Simulation summary

## Al2O3 bulk phase [R-3c], etch reaction 1/2 Al2O3(s) + 3 HCl(g) + NH3(g) → AlCl3(NH3)(g) + 1.5 H2O(g)
ωB97M-V//r²SCAN+rVV10 results
remark: only r2SCAN+rVV10 has a lab check's verdict
overall reaction energy per atom removed: -0.08 eV

## CoCl2 bulk phase [R-3m], etch reaction CoCl2(s) + C2H6(g) → CoCl(C2H5)(g) + HCl(g)
r²SCAN+rVV10 results
remark: another spin state is close in energy
overall reaction energy per atom removed: 4.25 eV

## clean MgO(100) surface, reaction Mg* + 2 HCl(g) + 2 NH3(g) → Mg vacancy holding 2 H + MgCl2(NH3)2(g) at a top Mg atom (originally bonded to 5 O), surface unit cell of 1.41 nm²
RPBE//r²SCAN+rVV10 results
remark: not checked against measurements
overall reaction energy per atom removed: -1.08 eV

## NiCl2(10-14) with a single extra NiCl2 formula unit, reaction Ni* + 2 Cl* + Hacac(g) → NiCl(acac)(g) + HCl(g) at the added Ni atom (originally bonded to 4 Cl), surface unit cell of 1.44 nm²
rev-vdW-DF2//r²SCAN+rVV10 results
remark: r2SCAN+rVV10 missed its lab check on which materials etch
overall reaction energy per atom removed: 0.91 eV

## (001)-oriented SnF4 surface, reaction Sn* + 4 F* + 3 CH4(g) → Sn vacancy + SnF(CH3)3(g) + 3 HF(g) at a top Sn atom (originally bonded to 6 F), surface unit cell of 1.65 nm²
HSE06-D3(BJ)//r²SCAN+rVV10 results
remark: r2SCAN+rVV10 missed its lab check on which materials etch
overall reaction energy per atom removed: 5.73 eV

## (01-12)-oriented InF3 surface, reaction In* + 3 F* + 3 Hacac(g) → In vacancy + In(acac)3(g) + 3 HF(g) at a top In atom (originally bonded to 6 F), surface unit cell of 1.17 nm²
ωB97M-V//r²SCAN+rVV10 results
remark: r2SCAN+rVV10 missed its lab check on which materials etch
overall reaction energy per atom removed: 3.08 eV

## bulk CaF2 [Fm-3m], etch reaction CaF2(s) + 2 Hhfac(g) → Ca(hfac)2(g) + 2 HF(g)
rev-vdW-DF2//r²SCAN+rVV10 results
remark: only r2SCAN+rVV10 has a lab check's verdict
overall reaction energy per atom removed: 2.64 eV

## fluorinated w-ZnO(10-10) (11.9 F/nm²), reaction Zn* + 2 F* + 2 HI(g) → Zn vacancy + ZnI2(g) + 2 HF(g) at a top Zn atom (originally bonded to 4 F and 1 O), surface unit cell of 1.34 nm²
RPBE//r²SCAN+rVV10 results
remark: r2SCAN+rVV10 missed its lab check on which materials etch; the surface is metastable, as it has a lower form
overall reaction energy per atom removed: -0.33 eV

## clean In2O3(111) surface of the bixbyite phase, reaction In* + 3 HCl(g) + CH3CN(g) → In vacancy holding 3 H + InCl3(CH3CN)(g) at a top In atom (originally bonded to 5 O), surface unit cell of 1.78 nm²
HSE06-D3(BJ)//r²SCAN+rVV10 results
remark: not checked against measurements; the last uptake includes an O atom's return to its site
overall reaction energy per atom removed: -2.37 eV

## (100)-oriented LiF surface, reaction Li* + F* + HI(g) → Li vacancy + LiI(g) + HF(g) at a top Li atom (originally bonded to 5 F), surface unit cell of 1.18 nm²
RPBE//r²SCAN+rVV10 results
remark: r2SCAN+rVV10 missed its lab check on which materials etch
overall reaction energy per atom removed: 2.83 eV

## HfF4(100) with a single extra HfF4 formula unit, reaction Hf* + 4 F* + NH3(g) → HfF4(NH3)(g) at the added Hf atom (originally bonded to 6 F), surface unit cell of 1.52 nm²
rev-vdW-DF2//r²SCAN+rVV10 results
remark: not checked against measurements
overall reaction energy per atom removed: 0.40 eV

## beta-ZrF4 (-111), reaction Zr* + 4 F* + CO(g) → Zr vacancy + ZrF4(CO)(g) at a top Zr atom (originally bonded to 6 F), surface unit cell of 1.80 nm²
r²SCAN+rVV10 results
remark: not checked against measurements
overall reaction energy per atom removed: 2.40 eV

## a-HfO2 surface, F surface density 6.7 nm⁻², reaction Hf* + 4 F* + 4 HBr(g) → Hf vacancy + HfBr4(g) + 4 HF(g) at a top Hf atom (originally bonded to 5 F and 1 O), surface unit cell of 1.19 nm²
rev-vdW-DF2//r²SCAN+rVV10 results
remark: r2SCAN+rVV10 missed its lab check on which materials etch; one patch of a glass that a learned potential made; the surface is metastable, as it has a lower form
overall reaction energy per atom removed: 4.28 eV

## α-AlF3(01-12) + 1 AlF3, reaction Al* + 3 F* + NH3(g) → AlF3(NH3)(g) at the added Al atom (originally bonded to 5 F), surface unit cell of 1.92 nm²
HSE06-D3(BJ)//r²SCAN+rVV10 results
remark: not checked against measurements
overall reaction energy per atom removed: 1.37 eV

## FeCl2(10-14), reaction Fe* + 2 Cl* + 2 Hacac(g) → Fe vacancy + Fe(acac)2(g) + 2 HCl(g) at a top Fe atom (originally bonded to 5 Cl), 1.50 nm² cell
rev-vdW-DF2//r²SCAN+rVV10 results
remark: r2SCAN+rVV10 missed its lab check on which materials etch; includes a rearrangement of the surface; its electronic state is in doubt; the vacancy's form may be peculiar to r2SCAN+rVV10
overall reaction energy per atom removed: 1.06 eV

## fluorinated anatase TiO2(101) carrying 10.3 F/nm², reaction Ti* + 4 F* + 3 SiCl4(g) → Ti vacancy + TiFCl3(g) + 3 SiFCl3(g) at a top Ti atom (originally bonded to 4 O and 2 F), surface unit cell of 1.16 nm²
rev-vdW-DF2//r²SCAN+rVV10 results
remark: r2SCAN+rVV10 missed its lab check on which materials etch
overall reaction energy per atom removed: 2.12 eV